Q: What does RPBE give for Si diffusion along the Σ19 (116)[1-10] symmetric tilt grain boundary in bcc Mo (remark: the same calculation in r2SCAN missed its lab check; may depend on the cell's width)?
A: The diffusion activation energy along [33-1], including any defect formation is 3.64 eV, the activation energy in the easiest direction minus the bulk value is -2.40 eV and the ΔQ + E_seg for the direction of lowest activation energy, with ΔQ = Q_gb − Q_bulk is -3.88 eV.

Task: estimate the r²SCAN+rVV10 result for a Cl atom (bonded to 3 W of the surface) of reacted SiCl2 (split into ClSi (on W) and Cl (on W)) on clean W(110) surface (surface concentration Γ = 0.88 nm⁻²) (remark: other products may be lower).
Answer: minimum adsorbate–substrate bond length d(Cl–W) 2.48 Å, Cl-W bond length to surface (max) 2.58 Å and height z (z = 0 at the top heavy atom of the adsorbate-free surface) 1.9 Å